Simulation summary

r²SCAN predicts that mercury indium selenide (I-4) has a harmonic average of the effective mass of holes over crystal directions of 0.267 mₑ.
GGA-PBE gives ReTlS4 (I41/amd) (at 3 GPa) a harmonic average of the effective mass of holes over crystal directions of 0.546 mₑ.